First-principles data

| crystal | symmetry | method | result |
|---|---|---|---|
| CoAg3 | Pm-3m | r²SCAN+rVV10 | electronic DOS in a window of about ±0.2 eV centered on the Fermi energy 0.312 states/eV per atom; largest local spin magnetic moment μ_spin 1.995 μB |
| Mn2Fe2Co3 | Cm | PBEsol | electronic DOS in a window of about ±0.2 eV centered on the Fermi energy 1.377 states/eV per atom; spin polarization near the Fermi level 4.73 %; largest local spin magnetic moment μ_spin 2.277 μB |